DFT results

r²SCAN gives hexagonal GdIr [No. 194] a density of states within about 0.2 eV of the Fermi level of 0.646 states/eV per atom, a mean Fermi velocity of 4.286 10⁵ m/s, a spin polarisation near the Fermi level of 35.49 % and a largest spin moment on one atom of 6.863 μB.
HSE predicts that hexagonal CoCu [No. 194] has a computed band gap of 0.00 eV.
In the lab, unstrained Ta (cubic, Im-3m) shows a density of 16.6 g/cm³. r²SCAN predicts that alpha-tantalum (under uniaxial strain of +1% in the [001] direction) has a density of 16.61 g/cm³, a mean distance to the nearest neighbour of 2.864 Å, a shortest distance from Ta to its first shell of neighbours of 2.864 Å, a longest distance from Ta to its first shell of neighbours of 2.864 Å and a mean transverse strain of -0.394 %.
LDA predicts that VCo3Al2 [P4/mmm] has a magnetic moment of 0.21 μB per atom.